| crystal | space group | system | method | remark | work function [eV] |
|---|---|---|---|---|---|
| Sc3SeS2(0 0 1) surface | Immm, No. 71 | 16.7 Å film | r2SCAN+SOC | - | 2.9 |
| RuNi4Al5(1 1 0) surface | P4/mmm, No. 123 | 6.2 Å film | r²SCAN | - | 4.8 |
| Rh4NiZn | - | (100)-cut slab, about 13 Å thick (on the ordered crystal's own axes), with Co for the outermost Ni | r²SCAN | doubtful | 5.0 |
| YNiGe2(1 0 0) surface | Cmcm, No. 63 | 8.1 Å film | HSE | - | 4.0 |
| TaSnPt2Se8 | Pm | sheet, 1 layer | optPBE-vdW | - | 5.3 |
| Nb3W4Mo4 | - | (100)-cut slab, about 14 Å thick (on the ordered crystal's own axes) | HISS | - | 4.5 |
| PtPd4(1 1 0) surface | I4/m, No. 87 | 4.3 Å film | HSE12s | - | 4.7 |
| Ag5Cu3(1 0 0) surface | I4mm, No. 107 | 3.9 Å film | GGA-PBEsol | - | 4.6 |
| Hf6ZrTi2(10-10) surface | P6/mmm, No. 191 | 12.6 Å film | HSE | - | 3.3 |
| PdV2Te6 | C2/m, No. 12 | 2D form, 2 layers | rVV10 | - | 4.9 |
| In2Sb2Se3Te3 | C2/m | sheet, 1 layer | MVS | - | 5.6 |
| HfZr3Sb2P2(11-20) surface | P3m1, No. 156 | 3.8 Å film | AM05 | - | 4.4 |
| Ca3Mg4La | P4/mmm | (110) surface, 5.5 Å film | r2SCAN+SOC | - | 3.0 |
| Mg3Pt7 | C2/m | (100) surface, 6.9 Å film | r2SCAN+D3(BJ) | - | 4.1 |
| CaPdBN(1 0 0) surface | P4/nmm, No. 129 | 16.8 Å film | r²SCAN | doubtful | 3.1 |
| NbNi8 | I4/mmm | (100) surface, 7.5 Å film | r²SCAN | doubtful | 4.6 |
| Mg3Au4Zn | P4/mmm | (110) surface, 4.6 Å film | rev-vdW-DF2 | - | 4.4 |
| W2IrRh | - | (110) film, about 8 Å thick | HSE | - | 4.8 |
| Mo6Cr7(10-11) surface | R-3m, No. 166 | 4.1 Å film | r²SCAN | doubtful | 4.3 |
| Ir5Al6 | Immm | (001) surface, 19.0 Å film | r2SCAN+rVV10 | doubtful: the k-mesh, or the interpolation on it, may be too coarse | 4.9 |
| CaNbB4 | - | (11-20)-cut slab, about 8 Å thick, with Mg for the outermost Ca | optB88-vdW | - | 4.6 |
| FeAsTe | P21/c | (110) surface, 8.2 Å film | WC | - | 4.6 |
| Al2GeS | I-42d | (110) surface, 5.9 Å film | GGA-PBEsol | - | 4.9 |
| SrIr2CuGa4 | R-3m | (11-20) surface, 10.6 Å film | vdW-DF-cx | - | 3.9 |
| Au3In2Sn(0 1 0) surface | P2_1/m, No. 11 | 7.7 Å film | MS-B86bl | - | 3.9 |
| LaRhIn2(0 0 1) surface | Cmcm, No. 63 | 11.9 Å film | HSE | - | 3.9 |
| NiI3 | R-3, No. 148 | 2D form, 1 layer | LDA | - | 5.6 |
| Ba2GaSnAs(1 0 0) surface | P2_1/m, No. 11 | 7.5 Å film | LDA | - | 2.7 |
| Zr5RuCo4(1 0 1) surface | P4/mmm, No. 123 | 9.3 Å film | GGA-PBEsol | - | 3.8 |
| Ca3Cu2O4Br2 | I4/mmm | sheet, 1 layer | HSE12s | - | 5.8 |
| ScZr4N5 | - | (110) film, about 10 Å thick ({210} on the underlying cubic axes), with O for the outermost N | r²SCAN | - | 2.6 |
| V7W6 | R-3m | (10-11) surface, 4.2 Å film | GGA-PBEsol | - | 4.4 |